Computed values

* hydrogenation of the surface acac ligand to Hacac* by H2O*, leaving OH*, on Ru(10-15), Hacac: acetylacetone (enol), acac: acetylacetonate: rev-vdW-DF2 (remark: this method missed its lab check) transition-state energy relative to the separately adsorbed reactants 0.47 eV
* H2O* + F* → HF* + OH* on Mo(111): RPBE//rev-vdW-DF2 (remark: a lower minimum lies just before the saddle) transition-state energy relative to the separately adsorbed reactants 0.72 eV